1. InGaAl8As4P6 in Pm, -0.75% biaxial strain in the (001) plane: r2SCAN volume per atom 21.6 Å3/atom
2. ScCrW$_{4}$ in Cm, No. 8, at 1.5 GPa: r2SCAN+rVV10 calculated E$_{gap}$ 0.00 eV
3. Lu2VNiO6 in R-3, on the lattice of La2VNiO6: PBEsol+DMFT maximum long-time d-shell magnetic moment in the paramagnetic phase 1.874 μ_B, max. d-shell μ$_{inst}$ 1.915 μ_B
4. KSiO$_{2}$H in Cmcm, No. 63: PBEsol volume per atom 24.0 Å3/atom
5. Cd$_{6}$BeS$_{3}$Te$_{4}$ in R3m, No. 160, at 4 GPa: HSE06 (V − V$_{0}$)/V$_{0}$ -6.813 %
6. CoCu$_{4}$Al$_{2}$ in R-3m, No. 166: PBEsol formation energy per atom -0.09 eV atom⁻¹
7. Rb$_{2}$MgBr$_{2}$Cl$_{2}$ in I4/mmm, No. 139: r2SCAN+SOC formation energy per atom -2.15 eV atom⁻¹
8. Au$_{2}$Al$_{2}$SeS$_{3}$ in C2, No. 5: PET-MAD-S 1.6 (machine-learned potential) (remark: without LO-TO splitting) maximum zone-center phonon frequency (no LO-TO splitting) 421 1/cm
9. SrCuS$_{2}$ in Cmcm, No. 63: HSE06 (remark: doubtful: it includes the strain energy of another functional's geometry) formation energy per atom -1.20 eV atom⁻¹
10. Au3Cu2 in P-3m1: EAM (force field) second-order elastic constant C$_{11}$ 135.5 GPa, second-order elastic constant C$_{12}$ 135.7 GPa, second-order elastic constant C$_{13}$ 84.37 GPa, second-order elastic constant C$_{33}$ 188.9 GPa, second-order elastic constant C$_{44}$ 17.42 GPa
11. C2Cl4N3P in Cmcm, -1% uniaxial strain along [001]: HSE06+D3 (remark: doubtful) conduction-band effective mass 4.30 mₑ
12. LuScO$_{3}$ in R3c, No. 161: HSE06 second-order elastic constant C$_{44}$ 86.29 GPa, ν$_{VRH}$ 0.287, longitudinal wave velocity of the polycrystalline aggregate 6.302 km s⁻¹, transverse sound velocity v$_{t}$ of the polycrystalline aggregate 3.445 km s⁻¹, elastic Debye temperature θ$_{D}$ 492.1 K
13. Ti3TaSe8 in P-3m1: HSE06 (remark: doubtful: it includes the strain energy of another functional's geometry) formation energy per atom -1.19 eV atom⁻¹
14. Mo$_{2}$Re$_{2}$S$_{7}$Te in Pm, No. 6: rVV10 minimum optical phonon frequency ω$_{min}$ at the Γ point (imaginary modes negative) 24.72 1/cm
15. Sc4TiMnPt6 in P-3m1: PBEsol formation energy per atom -0.98 eV atom⁻¹
16. alpha-CF$_{4}$, +1.5% biaxial strain in the (001) plane, other dimensions held: GW (G₀W₀@r2SCAN) calculated E$_{gap}$ 14.59 eV